With DD-PBE0 on HSE06 geometries, we obtain for Ca on Ga's site next to Mn on Ga's site in wurtzite GaN [P63mc] (charge +1, spin 1, about Cs symmetry, nucleus: Mn with 4 N at 1.73 to 1.83 Å, part of the defect and with the most spin) (remark: transition-metal guests' couplings missed their lab check; the orbital term is left out, and may be large) an isotropic ⁵⁵Mn hyperfine coupling a of -76.4 MHz and an axial ⁵⁵Mn hyperfine coupling b (A∥ = a + 2b) of 15.2 MHz.